DFT results

* a-HfO2 with a surface OH coverage of 6.7 per nm², reaction O-H* + HfCl4 → O-HfCl3* + HCl at a full inhibitor layer of FC6H4NH2 (bound by FC6H4NH2 + OH* → C6H5NF* + H2O; 3.3 per nm²), less one molecule per cell,, 1.19 nm² supercell, gas pressure 10 Pa: transition-state theory on optB88-vdW//r2SCAN+rVV10 (remark: not checked against measurements; one patch of a glass that a learned potential made; with estimated vibrations) k_B T² d ln k/dT for the reaction from the adsorbed state at 250 °C 1.56 eV, log10 of the forward rate constant from the adsorbed state (s⁻¹) at 250 °C -1.9, decadic logarithm of the reverse reaction rate constant, k in s⁻¹, at 250 °C 7.7, log10 of the reaction probability per surface collision at 250 °C 0.0
* pristine W(110), reaction Hf(NMe2)4 → Hf(NMe2)3* + NMe2* (Hf(NMe2)4 = tetrakis(dimethylamido)hafnium) at a full inhibitor layer of phenylphosphonic acid (bound by PhPO3H2 → PC6H6O3* + ½ H2; 2.0 per nm²), 1.48 nm² supercell: rev-vdW-DF2//r2SCAN+rVV10 (remark: not checked against measurements; other bonds change too) ΔE_rxn (separated reactants → adsorbed products) -0.26 eV
* bare TiN(100), reaction [C5H8N]* + Ru(tmm)(CO)3 → [C5H8N]Ru(tmm)(CO)2* + CO (Ru(tmm)(CO)3 = tricarbonyl(trimethylenemethane)ruthenium) at a full inhibitor layer of pentanenitrile (bound by BuCN → C5H8N* + ½ H2; 2.8 per nm²), 1.78 nm² cell: r2SCAN+rVV10 (remark: not checked against measurements) transition-state energy relative to the separated reactants 1.01 eV, ΔE_rxn (separated reactants → adsorbed products) 0.73 eV, reaction energy from the separated reactants to the separated products 0.53 eV
* bare Cu(111), reaction [CHO2]* + Ru(tmm)(CO)3 → [CHO2]Ru(tmm)(CO)2* + CO (Ru(tmm)(CO)3 = tricarbonyl(trimethylenemethane)ruthenium) at a full inhibitor layer of HCOOH (bound by HCOOH → CHO2* + ½ H2; 6.7 per nm²), 1.48 nm² cell: rev-vdW-DF2//r2SCAN+rVV10 (remark: not checked against measurements; an unconfirmed saddle) transition-state energy relative to the separated reactants 1.32 eV, ΔE‡ (from the adsorbed state) 1.75 eV
* bare Ru(0001), reaction [C5H14NSi]* + Ta(NtBu)(NMe2)3 → NMe2* + [C5H14NSi]Ta(NtBu)(NMe2)2* (Ta(NtBu)(NMe2)3 = (tert-butylimido)tris(dimethylamido)tantalum) at a full inhibitor layer of (dimethylamino)trimethylsilane (bound by SiMe3(NMe2) → SiC5H14N* + ½ H2; 1.9 per nm²), 1.57 nm² cell, gas at 10 Pa: transition-state theory on r2SCAN+rVV10 (remark: not checked against measurements; from a constrained structure, not a true saddle; with estimated vibrations) log10 of the forward rate constant from the adsorbed state (s⁻¹) at 250 °C -19.8
* a-SiO2 with a surface OH coverage of 4.1 per nm², reaction O-[C3H9Si]* + Si(NCO)4 → O-Si(NCO)3* + [C3H9Si]NCO at a full inhibitor layer of (dimethylamino)trimethylsilane (bound by SiMe3(NMe2) + H* → SiC3H9* + C2H7N; 2.8 per nm²), 1.45 nm² supercell, gas pressure 10 Pa: transition-state theory on optB88-vdW//r2SCAN+rVV10 (remark: not checked against measurements; an unconfirmed saddle; one patch of a glass that a learned potential made; the slab has a lower form; with estimated vibrations) k_B T² d ln k/dT for the reaction from the adsorbed state at 250 °C 2.42 eV, log10 of the forward rate constant from the adsorbed state (s⁻¹) at 250 °C -13.3, decadic logarithm of the reverse reaction rate constant, k in s⁻¹, at 250 °C -10.9, log10 of the reaction probability per surface collision at 250 °C -22.8